Computed values

With PBE0-D3(BJ), we obtain for the gas-phase reaction Mg(OtBu)2 → Mg(OtBu) + OtBu a Mg-O bond length to the leaving ligand in the reactant of 1.758 angstrom, an overall Wiberg-Mayer bond order between the leaving ligand and the rest of the complex of 0.31, a relaxed stretching force constant of the bond being broken of 364 N/m, a Q_Bader(L), L = leaving ligand, reactant geometry of -0.88 e and a non-ZPE-corrected dissociation energy to fragments in their unrelaxed geometries of 386 kJ mol⁻¹.
Calculations on the gas-phase reaction Mg(acac)2(OH2) → Mg(acac)2 + H2O (acac: acetylacetonato) with PBE0-D3(BJ) yield a Mg-O bond length to the leaving ligand in the reactant of 2.122 angstrom, an overall Wiberg-Mayer bond order between the leaving ligand and the rest of the complex of 0.11, a relaxed stretching force constant of the bond being broken of 54 N/m, a Q_Bader(L), L = leaving ligand, reactant geometry of 0.01 e and a non-ZPE-corrected dissociation energy to fragments in their unrelaxed geometries of 78 kJ mol⁻¹.
With PBE0-D3(BJ), we obtain for the gas-phase reaction Mg(OMe)2 → Mg(OMe) + OMe a Mg-O bond length to the leaving ligand in the reactant of 1.756 angstrom, an overall Wiberg-Mayer bond order between the leaving ligand and the rest of the complex of 0.30, a relaxed stretching force constant of the bond being broken of 367 N/m, a Q_Bader(L), L = leaving ligand, reactant geometry of -0.88 e and a non-ZPE-corrected dissociation energy to fragments in their unrelaxed geometries of 379 kJ mol⁻¹.
Calculations on the gas-phase reaction Mg(acac)2(thf) → Mg(acac)2 + THF (acac: acetylacetonato, thf: tetrahydrofuran) with PBE0-D3(BJ) yield a Mg-O bond length to the leaving ligand in the reactant of 2.113 angstrom, an overall Wiberg-Mayer bond order between the leaving ligand and the rest of the complex of 0.10, a relaxed stretching force constant of the bond being broken of 62 N/m, a Q_Bader(L), L = leaving ligand, reactant geometry of 0.01 e and a non-ZPE-corrected dissociation energy to fragments in their unrelaxed geometries of 102 kJ mol⁻¹.